Simulation summary

Within HSE06 hybrid DFT, the chromium interstitial (Cr_{i}) in silicon (charge +1, spin 5/2, about Td symmetry, nucleus: Si with 4 Si at 2.33 to 2.35 Å, 4.8 Å from the atom with the most spin, mean of 4 alike) (remark: the isotropic part lacks core polarization) is found to have an isotropic ²⁹Si hyperfine parameter A_iso of -3.37 MHz and an axial spin-dipolar term b of the ²⁹Si A-tensor (A∥ = a_iso + 2b) of -0.21 MHz.
Within PBE0-D3(BJ), gaseous ReO3(OiPr) is found to have a permanent electric dipole moment of 4.86 D, a HOMO energy level of -9.34 eV, a calculated E_gap (HOMO-LUMO) of 6.86 eV, a ZPE of 285.0 kJ mol⁻¹, a standard molar entropy at 298 K of 416 J/(mol K) and a harmonic frequency of the strongest IR band of 1020 cm⁻¹.
the reaction TiI4* → TiI3* + I* on Si-terminated C54-TiSi2(111) precovered with 17.6 Ti per nm² (1.36 nm² cell) was studied in harmonic transition-state theory on RPBE//rev-vdW-DF2 (remark: an adsorbed state may be short-lived; it may split as it lands; may be too fast, as any rise to the separated fragments isn't counted), where its log10 of the rate constant of the forward reaction in s⁻¹ at 200 °C equals 12.4, its log10 of the rate constant of the forward reaction in s⁻¹ at 300 °C equals 12.5 and its log10 of the rate constant of the forward reaction in s⁻¹ at 400 °C equals 12.5.
Within transition-state theory on rev-vdW-DF2//r²SCAN+rVV10, (cyclopentadienyl)tris(dimethylamido)hafnium adsorbed on a full inhibitor layer of ethanethiol (bound by EtSH → C2H5S* + ½ H2; 6.1 per nm²), less one molecule per cell, on bare tungsten(110) (A = 1.48 nm², P = 10 Pa) (remark: not checked against measurements; with estimated vibrations) is found to have a log10 θeq of the intact molecule at 250 °C, neglecting reactions of -12.9.
Within PBE0-D3(BJ)//ωB97X-D3(BJ), the gas-phase dissociative ionization e⁻ + ZnMe2(py) → ZnMe(py) + CH3⁺ + 2 e⁻ (py: pyridine) (remark: not checked against measurements) is found to have a thermochemical threshold Eth(0 K) of 12.82 eV.
a parallel-aligned MoS2 bilayer with the top layer shifted halfway from AbA BcB to AbA CaC stacking (0.5 GPa pressure applied perpendicular to the layers, first letter is the lowest site, anion sites in capitals) was studied in DFT-LDA (remark: not checked against measurements), where its ΔH relative to AbA BcB equals 23.35 meV per unit cell and its van der Waals gap (distance between facing atomic planes) equals 2.977 Å.
Within r²SCAN+rVV10, an inhibitor layer of (dimethylamino)trimethylsilane (bound by SiMe3(NMe2) + H* → SiC3H9* + C2H7N) on Ru(0001) surface covered by disordered RuO2 with 3.8 OH/nm² (Ru native-oxide model) (supercell area 1.57 nm², surface density 0.6 molecules per nm²) (remark: one patch of a glass that a learned potential made) is found to have an average Si-O bond length to the surface of 1.68 Å, a mean Q_Bader of a molecule's largest adsorbed fragment of 0.90 e and a difference in cell dipole moment, inhibited minus uninhibited surface (positive if its positive end points outward) of 0.18 e Å.
The band of the Si-O stretch of OH bonded to Hf and Si (mixed with the motion of the slab's own bonds; one mode per cell) at the reacting site after the step O-HfCl3* + H2S → O-HfCl2(SH)* + HCl (earlier: HfCl4 binds at O-H and loses Cl as HCl) on α-cristobalite SiO2(101) with 4.9 single silanols per nm² (1.6 nm² cell) was studied in rev-vdW-DF2 (remark: not checked against measurements; the product may have lower forms), where its infrared intensity I⊥ (per cell, field perpendicular to the surface plane) equals 52 km/mol.
Within ωB97X-D3(BJ), the gas-phase reaction HfI4 + Si(O)(OSiH3)2 → Hf(OSiI(OSiH3)2)I3 (second reactant: a molecular model of a silanone, which is an Si=O; surface modeled: silica) is found to have a Hf···I distance for the cleaved bond in the product of 4.66 Å, a Mayer's bond order for the ruptured hafnium-iodine bond in the reaction product of 0.00, a distance between the newly bonded Hf and O atoms in the product of 1.90 Å, a Mayer bond order of the new Hf-O bond in the product of 1.10, a distance between the newly bonded Si and I atoms in the product of 2.41 Å and a Mayer bond order of the new Si-I bond in the product of 1.12.
Si–Cl bond cleavage in Si(OH)3-Cl by OH⁻ in aqueous solution (direct reaction in 1 M etchant without forming an adduct, 3 extra explicit solvent waters) was studied in ωB97M-V/SMD//B3LYP-D4 (remark: this method missed its lab check; the change with temperature is unreliable), where its activation free energy at 80 °C (largest rise from the reactants or any earlier minimum) equals 35.5 kJ mol⁻¹ and its per-bond log10 TST rate (rate in s⁻¹) for 1 M etchant at T = 80 °C equals 7.6.
Within r²SCAN with semicore states, an O atom (bonded to 2 In and 2 Zn at 1.91 to 2.27 Å) in amorphous In-Ga-Zn-O (In:Ga:Zn = 5:1:3) (sample 2, generated by quenching, no defect introduced) (remark: such values missed their lab check; a learned potential made the glass) is found to have a ¹⁷O quadrupole coupling constant (C_Q) of 2.04 MHz.
Within ωB97M-V//ωB97X-D3(BJ), the gas-phase dissociation WMe5⁻ → WMe4 + CH3⁻ (remark: not checked against measurements) is found to have a fragmentation energy at 0 K of 2.66 eV.